Relaxed structures from a DFT study of a regular O atom (as a self-trapping site) near the interface of amorphous Al2O3 on amorphous InGaZn4O7

They can include metastable forms and reference structures, such as a clean host or a free molecule. Learned potentials proposed many of the starting structures, and made any amorphous part.

A periodic cell (Al104Ga22In22O310Zn88, charge +1, net moment 1 μB), relaxed in HSE06:
546
Lattice="11 11 0 -11 11 0 0 0 25.5228" pbc="T T T"
Zn 3.559 4.385 0.029
Al -7.386 12.35 0.025
Al 3.613 12.35 0.033
Zn 3.564 15.389 0.044
Zn 0.558 1.352 0.191
O -2.439 7.764 0.165
Zn 0.556 12.355 0.185
O -5.491 14.882 0.157
O 5.51 14.881 0.164
O -2.435 18.768 0.162
Al -0.307 4.583 0.315
Al -0.311 15.597 0.327
Zn 2.241 17.977 0.349
Zn 2.232 6.984 0.374
Zn -0.483 7.906 0.424
Zn -5.906 8.631 0.362
Zn 5.087 8.636 0.366
Zn -0.481 18.912 0.434
Ga -4.364 11.499 0.486
Ga 6.636 11.5 0.501
O -4.005 9.73 0.557
O 7.003 9.733 0.561
In -3.421 5.826 0.664
In -3.421 16.831 0.662
O -7.797 8.848 0.757
O 3.199 8.85 0.77
O 2.998 5.609 1.416
O -4.986 7.202 1.415
O 6.011 7.206 1.411
Zn -2.384 13.291 1.409
Zn 8.612 13.301 1.409
O 2.998 16.622 1.417
O -7.05 12.866 1.679
O 3.954 12.862 1.691
O -0.568 1.561 1.818
O -0.565 12.561 1.823
O -3.23 3.986 2.057
O -0.12 4.471 2.097
O 0.877 7.599 2.089
In -3.249 8.456 2.099
In 7.747 8.454 2.102
O -4.141 12.36 2.092
O 6.868 12.364 2.103
O -3.225 14.977 2.053
O -0.124 15.487 2.108
O 0.872 18.609 2.092
In -5.276 14.201 2.255
In 5.718 14.198 2.265
Zn 4.463 6.524 2.372
Zn 4.466 17.524 2.378
O -2.335 6.589 2.545
O -2.351 17.583 2.535
Zn 1.366 5.694 2.568
Zn -8.623 8.904 2.599
Zn 2.372 8.905 2.613
Zn 1.369 16.707 2.569
Zn -0.282 10.902 2.791
Zn 10.706 10.901 2.779
O -1.459 9.36 2.937
O -1.459 20.356 2.938
O -9.321 10.689 3.033
O 1.682 10.688 3.043
Ga -7.94 11.969 3.042
Ga 3.059 11.966 3.053
Zn 0.336 2.798 3.154
Zn 0.338 13.803 3.152
O 4.879 4.878 3.3
O 4.867 15.875 3.308
Zn -0.506 7.696 3.532
Zn -0.497 18.704 3.544
In -2.061 4.827 3.636
O -7.203 7.919 3.615
O 3.8 7.915 3.618
O -4.04 9.583 3.622
O 6.963 9.585 3.627
In -2.06 15.828 3.632
O 2.181 2.449 3.795
O -6.603 11.02 3.843
O 4.404 11.019 3.849
O 2.181 13.453 3.796
Zn -4.695 11.645 3.85
Zn 6.311 11.65 3.86
O 1.964 5.458 4.442
Zn -5.698 8.931 4.437
Zn 5.297 8.94 4.437
O -5.453 13.548 4.352
O 5.557 13.546 4.362
O 1.962 16.471 4.445
In 3.451 3.858 4.626
Ga -2.359 10.005 4.584
Ga 8.642 10.005 4.586
In 3.437 14.862 4.643
O -0.787 3.403 4.679
O -0.785 14.408 4.681
Zn -5.24 5.706 4.835
O -0.727 11.156 4.78
O 10.276 11.16 4.773
Zn -5.234 16.713 4.831
O 0.926 8.377 4.861
O 0.931 19.392 4.873
O -1.031 6.304 5.019
O -1.035 17.314 5.011
Zn 2.612 7.311 5.074
Zn -9.959 10.343 5.127
Zn 2.615 18.32 5.08
Zn 1.021 10.324 5.178
O -3.414 5.015 5.283
O -3.329 11.42 5.347
O -3.411 16.016 5.281
O 7.675 11.417 5.358
O -4.656 7.362 5.552
O 6.352 7.366 5.553
In 0.392 4.829 5.735
Zn -6.751 11.453 5.733
Zn 4.258 11.458 5.737
In 0.388 15.838 5.735
O -2.076 8.622 5.768
O -2.07 19.629 5.774
Ga -2.879 6.86 5.901
Zn -1.584 12.531 5.938
Zn 9.415 12.524 5.946
Ga -2.871 17.864 5.903
O -6.357 15.639 6.082
O 4.644 15.634 6.091
O -5.902 9.736 6.192
O 5.101 9.735 6.199
O -8.607 11.205 6.215
O 2.402 11.217 6.21
In -4.553 14.217 6.18
In 6.448 14.213 6.191
In -0.258 7.93 6.588
In -0.253 18.95 6.597
O 1.796 3.575 6.684
O 1.805 14.586 6.675
O 3.241 7.725 6.85
Zn -4.366 10.806 6.907
Zn 6.637 10.804 6.92
O 3.243 18.728 6.856
Zn 1.511 1.652 7.039
O -5.635 12.455 7.015
O 5.372 12.454 7.023
Zn 1.517 12.662 7.033
O -2.815 13.449 7.145
Zn -5.691 8.125 7.224
Zn 5.31 8.12 7.221
O 8.189 13.447 7.156
O 0.561 6.153 7.424
O 0.56 17.163 7.418
O 0.734 9.448 7.507
Zn -8.257 9.581 7.47
Zn 2.754 9.584 7.458
O -0.303 1.454 7.612
O -0.299 12.468 7.601
O 0.738 20.424 7.574
O -2.265 6.906 7.723
O -2.263 17.916 7.729
Zn 4.689 5.117 7.971
Zn 4.691 16.116 7.978
Zn 2.323 6.788 8.244
O -4.74 15.046 8.189
O 6.261 15.039 8.199
Zn 2.319 17.796 8.249
Ga 1.974 3.829 8.534
O -5.39 6.759 8.535
O 5.606 6.76 8.534
O -4.226 9.669 8.458
O 6.788 9.68 8.477
Zn -1.297 13.861 8.547
Ga 1.973 14.836 8.529
Zn -1.293 2.85 8.559
Zn 0.039 10.827 8.648
Zn -6.76 12.179 8.576
Zn 4.24 12.178 8.581
Zn 0.035 21.826 8.675
Zn -3.679 5.627 8.829
Zn -4.005 13.37 8.804
Zn 7.005 13.362 8.815
Zn -3.683 16.638 8.824
O -7.162 10.299 8.928
O 3.837 10.298 8.92
O -8.436 13.116 8.908
O 2.564 13.125 8.902
Zn -0.738 5.713 8.964
Zn -0.744 16.727 8.958
O 3.121 5.115 9.118
In -2.672 8.514 9.118
In 8.344 8.527 9.136
O 3.12 16.123 9.119
O -2.201 4.465 9.35
O -2.207 15.474 9.345
O 0.409 3.996 9.448
O 0.402 15.015 9.427
O -1.493 10.118 9.705
O 9.513 10.13 9.755
O 2.389 7.722 9.877
O -5.316 12.41 9.937
O 5.688 12.406 9.94
O 2.389 18.727 9.885
Zn -5.286 10.246 10.096
Zn 5.731 10.258 10.114
O -2.435 13.045 10.081
O 8.579 13.039 10.103
O -0.524 7.108 10.283
O -9.817 10.964 10.28
O 1.179 10.963 10.257
O -0.527 18.12 10.285
O -3.448 7.097 10.409
Zn -5.459 7.28 10.396
Zn 5.539 7.289 10.394
O -3.45 18.108 10.413
In -8.137 9.613 10.699
In 2.861 9.613 10.687
Ga -2.429 11.371 10.821
Ga 8.593 11.386 10.888
In -8.846 12.689 10.986
In 2.15 12.689 10.98
Ga -2.565 3.675 11.116
Ga 1.112 7.255 11.077
Ga -2.571 14.682 11.105
Ga 1.109 18.26 11.08
Zn 3.482 5.105 11.222
O -6.222 8.846 11.249
O 4.78 8.856 11.244
Zn 3.483 16.102 11.223
Zn 0.418 4.386 11.405
Zn -0.206 9.964 11.392
O -3.826 10.409 11.39
O 7.18 10.433 11.426
Ga -5.592 13.469 11.401
Ga 5.411 13.464 11.405
O -4.389 14.887 11.37
O 6.618 14.88 11.374
Zn 0.41 15.401 11.39
Zn -0.2 20.971 11.421
O -7.292 14.18 11.527
O 3.713 14.18 11.518
Zn -2.001 6.956 11.72
Zn -2.005 17.958 11.724
O -7.519 11.314 11.844
O 3.482 11.314 11.827
O -1.399 15.935 11.849
O -1.39 4.922 11.856
O -6.043 6.139 11.943
O 4.95 6.149 11.939
O 1.209 8.81 12.047
O 1.719 5.759 12.068
O 1.72 16.764 12.068
O 1.211 19.807 12.071
O 0.754 2.645 12.206
O -1.203 11.416 12.171
O 9.835 11.433 12.236
O 0.735 13.655 12.158
O -1.586 8.642 12.66
O -1.586 19.649 12.667
Zn -4.523 5.293 12.782
Zn -4.532 16.301 12.776
O -2.531 2.622 12.911
O -2.525 13.64 12.897
Zn -6.252 7.844 12.975
Zn 4.728 7.855 12.973
Zn -3.234 9.588 13.027
Zn 7.746 9.567 13.044
Ga -0.803 12.962 13.113
Ga -0.797 1.994 13.185
O -5.372 12.641 13.151
O 5.627 12.63 13.152
Al -6.876 11.534 13.438
Al 4.109 11.534 13.429
O -2.998 6.231 13.622
O -3.005 17.236 13.618
Zn 0.036 8.582 13.693
Zn 0.034 19.552 13.694
Zn -1.325 5.293 13.798
Zn -1.348 16.272 13.799
O 3.013 7.534 13.892
O 3.025 18.53 13.893
Al 2.01 6.073 14.033
Al 2.023 17.067 14.025
Zn 1.601 2.709 14.137
O -4.653 8.314 14.12
O 6.33 8.327 14.111
Ga -3.875 13.433 14.114
Ga 7.117 13.415 14.125
Zn 4.31 14.248 14.072
Zn -6.681 14.25 14.081
O 2.74 4.434 14.248
O 0.226 6.669 14.237
Zn 1.565 13.701 14.152
O 2.742 15.436 14.248
O 0.242 17.666 14.249
O -7.806 12.648 14.332
O 3.18 12.663 14.298
O -4.81 15.074 14.347
O 6.19 15.062 14.347
O -0.463 3.73 14.395
O -6.764 9.982 14.352
O 4.228 9.99 14.351
O 0.188 12.259 14.434
O -0.439 14.753 14.398
O 0.201 1.285 14.54
O -3.776 10.628 14.619
O 7.232 10.62 14.64
O 1.245 9.632 14.849
O 1.263 20.625 14.887
Al -3.419 7.309 14.979
Al -8.115 8.906 14.961
Al 2.861 8.921 14.955
Al -3.451 18.311 14.972
Al -5.195 9.752 15.251
Al 5.79 9.762 15.264
Al -10.635 10.957 15.558
Al 0.375 11.007 15.562
O -3.204 12.888 15.769
O 7.816 12.884 15.78
O -2.001 18.857 15.835
O -1.951 7.824 15.857
O 4.346 5.7 16.03
O 1.813 6.001 15.995
O -1.278 10.423 15.964
O 9.74 10.439 16.032
Al -2.862 11.183 15.983
Al 8.127 11.179 16.006
O 4.372 16.697 16.023
O 1.85 17.017 16.009
Al -0.249 3.778 16.111
Al 0.179 6.706 16.06
Al -0.233 14.777 16.114
Al -5.106 15.779 16.063
Al 5.903 15.761 16.058
Al 0.213 17.686 16.062
Al 2.968 4.462 16.152
O 4.589 14.246 16.166
O -6.407 14.257 16.167
Al 2.979 15.436 16.153
O -4.184 17.372 16.244
O 1.493 3.271 16.271
O -4.127 6.35 16.263
O 1.5 14.268 16.27
O -0.921 5.41 16.572
O -7.833 8.412 16.615
O 3.182 8.409 16.599
O -5.671 11.161 16.555
O 5.329 11.166 16.563
O -0.899 16.426 16.59
O -4.656 8.888 16.704
O 6.341 8.898 16.714
O -3.6 4.136 16.973
Al -1.259 8.968 16.972
O -3.607 15.156 16.985
Al -1.309 19.939 16.988
O 0.333 8.182 17.076
O 0.908 11.545 17.066
Al -6.142 12.787 17.093
Al 4.832 12.782 17.116
O 0.298 19.17 17.07
O -10.127 11.593 17.16
O -1.149 13.879 17.244
O -1.084 2.816 17.259
Al 3.511 6.5 17.424
Al 3.515 17.493 17.407
Al -2.506 5.412 17.501
Al 1.617 13.004 17.532
Al -3.03 13.538 17.52
Al 7.949 13.531 17.537
Al -2.459 16.371 17.54
Al 1.666 2.137 17.598
O -3.263 11.003 17.722
O 7.724 11.005 17.742
Al -4.583 7.468 17.816
Al 6.417 7.458 17.804
Al 1.92 8.654 17.834
Al 1.873 19.616 17.832
O 3.055 4.721 17.949
O -7.715 12.54 17.911
O 3.282 12.537 17.949
O 3.075 15.736 17.939
Al -4.915 10.244 17.97
Al 6.062 10.241 17.986
O -4.829 13.327 18.201
O 6.158 13.334 18.21
O -5.982 6.574 18.447
O 5.024 6.556 18.447
O -3.23 6.616 18.591
O 2.423 7.206 18.638
O -8.97 10.199 18.606
O -3.208 17.611 18.573
O 2.431 18.207 18.637
O -1.517 9.431 18.668
O -1.528 20.438 18.679
O 2.207 10.039 18.841
O 1.092 13.946 18.926
O 1.098 2.969 18.999
Al -0.825 3.094 19.113
O -1.85 4.584 19.052
O -5.004 8.83 19.084
O 5.982 8.819 19.088
O -2.214 12.899 19.08
O 8.765 12.913 19.091
Al -0.806 14.073 19.1
O -1.833 15.576 19.09
Al -2.06 11.139 19.236
Al 8.903 11.149 19.246
Al -7.685 11.337 19.206
O -5.941 11.116 19.309
O 5.076 11.127 19.331
Al 3.319 11.34 19.253
Al 2.502 15.175 19.481
Al 2.54 4.247 19.551
Al -5.248 14.101 19.707
Al 5.731 14.097 19.722
O -4.552 4.687 20.045
O -4.542 15.693 20.048
O 1.126 5.337 20.072
Al -2.813 5.624 20.141
Al -5.805 5.928 20.081
Al 5.2 5.933 20.087
Al -1.002 8.502 20.061
O -7.045 14.101 20.102
O 3.937 14.116 20.107
O 1.144 16.297 20.068
Al -0.998 19.492 20.052
O 0.745 19.467 20.071
O 0.725 8.425 20.153
Al -2.809 16.623 20.151
Al 2.005 6.995 20.341
O -0.336 11.261 20.257
O 10.639 11.31 20.257
Al 2.067 17.938 20.339
Al -9.921 10.19 20.435
Al 1.166 10.159 20.422
O -1.643 6.982 20.466
O -3.251 10.809 20.545
O -1.629 17.976 20.469
O 3.577 5.567 20.634
Al -5.939 8.633 20.57
Al 5.039 8.642 20.575
O 7.739 10.814 20.563
O 3.571 16.591 20.641
O -8.549 11.316 20.736
O 2.436 11.427 20.789
O -0.517 3.075 20.949
O -7.678 8.339 20.948
Al -4.901 11.339 20.85
Al 6.087 11.346 20.872
O -0.472 14.034 20.936
O 3.312 8.332 20.98
O -5.075 13.066 21.127
O 5.892 13.07 21.148
O -5.136 7.151 21.189
O 5.855 7.157 21.193
Al 0.546 4.401 21.415
Al 0.566 15.365 21.418
O -1.496 9.185 21.633
O -1.483 20.193 21.62
Al -0.289 1.477 21.671
O -5.696 9.98 21.651
O 5.289 9.984 21.665
Al -0.258 12.433 21.666
Al -6.702 13.631 21.835
Al 4.249 13.637 21.848
O 2.165 3.793 22.011
O -2.639 5.55 22.013
O 2.184 14.771 22.039
O -2.638 16.556 22.018
O 1.839 6.648 22.14
O 1.831 17.661 22.128
Al -1.972 7.297 22.184
Al -2.597 10.493 22.215
Al 8.4 10.49 22.223
Al -1.973 18.298 22.185
O -10.081 10.088 22.341
O 0.931 10.092 22.357
Al 3.278 5.337 22.506
Al -8.652 11.311 22.546
O -1.77 12.132 22.514
O 9.221 12.138 22.527
Al 3.285 16.337 22.51
Al 2.34 11.327 22.58
Al -8.02 8.075 22.732
O -7.046 12.141 22.712
Al 2.984 8.066 22.752
O 3.951 12.152 22.768
O -6.283 15.079 22.811
O 4.709 15.085 22.818
O 1.08 1.628 22.87
O 1.063 12.63 22.925
O -0.221 15.83 22.949
O -0.228 4.838 22.958
O -3.366 7.926 23.01
O 7.634 7.941 23
O -4.166 11.327 22.98
O 6.829 11.324 22.989
O -6.789 6.833 23.147
Al -5.022 7.212 23.082
Al 5.978 7.216 23.084
O 4.215 6.82 23.158
Al -2.058 4.594 23.337
O -0.562 7.503 23.264
Al -2.051 15.594 23.338
O -0.563 18.503 23.259
Al -0.388 9.314 23.369
Al -5.929 10.56 23.371
Al 5.06 10.564 23.386
O -3.445 14.384 23.396
O 7.546 14.385 23.399
Al -0.389 20.312 23.373
O 3.249 9.848 23.478
O -7.754 9.855 23.458
Al -3.103 12.662 23.539
Al 7.882 12.665 23.548
Al 0.817 17.366 23.644
Al 1.65 3.271 23.74
Al 0.819 6.365 23.651
Al 1.643 14.274 23.764
O 8.962 9.948 23.879
O -2.041 9.951 23.881
Al -4.958 15.22 24.003
Al 6.035 15.218 24.006
O 2.275 5.084 24.075
O -5.252 8.868 24.074
O 5.752 8.864 24.083
O 2.275 16.101 24.077
O -4.468 5.878 24.216
O 1.942 7.868 24.219
O -4.457 16.879 24.211
O 1.941 18.878 24.203
Al -3.3 8.891 24.544
Al 7.697 8.893 24.546
O -7.982 13.729 24.727
O 3.008 13.741 24.759
Al -8.882 9.576 24.991
Al 2.115 9.575 24.998
O 0.391 3.161 25.06
O -1.925 4.743 25.117
O 0.295 9.535 25.075
O -5.959 11.42 25.055
O 5.041 11.411 25.077
O 0.387 14.177 25.084
O -1.923 15.753 25.115
O 0.298 20.54 25.072
O -2.99 12.472 25.261
O 8.005 12.474 25.267
O 0.344 6.155 25.413
O 0.345 17.165 25.41
O -8.832 11.325 25.484
O 2.167 11.326 25.487
